* Pt3RuZr2Si4 (No. 115), at 15 GPa: MS-PBEl density of states within about 0.2 eV of the Fermi level 0.330 states/eV per atom
* GeSnO2I2 (P4mm): LDA density of states within about 0.2 eV of the Fermi level 0.362 states/eV per atom
* Ca2MgHg4Ga3 (P-4m2), on the lattice of Ca2MgAu4Ga3: rMS-RPBEl density of states within about 0.2 eV of the Fermi level 0.375 states/eV per atom
* Heusler SnCuNi2, -3% biaxial strain in the (111) plane: HSEsol density of states within about 0.2 eV of the Fermi level 0.341 states/eV per atom, mean Fermi velocity 9.472 10⁵ m/s, energy relative to the unstrained cell 25.96 meV/atom, mean in-plane stress, positive in tension -11.35 GPa
* PtSe2 (No. 194): mTASK density of states within about 0.2 eV of the Fermi level 0.528 states/eV per atom
* TaHfSe4 (No. 164): r²SCAN+D3(BJ) density of states within about 0.2 eV of the Fermi level 0.389 states/eV per atom
* IrRu3Zr2Si2Ge (No. 38): HSEsol (remark: doubtful: the average over energy may be far from the value at the Fermi level itself, and can even change the other way) density of states within about 0.2 eV of the Fermi level 0.303 states/eV per atom
* L12 PtNi3 (Pm-3m), +3% uniaxial strain along [110]: optPBE-vdW density of states within about 0.2 eV of the Fermi level 1.683 states/eV per atom, mean Fermi velocity 2.399 10⁵ m/s, spin polarisation near the Fermi level -66.80 %, largest spin moment on one atom 0.712 μB, energy relative to the unstrained cell 6.871 meV/atom, uniaxial stress, positive in tension 5.574 GPa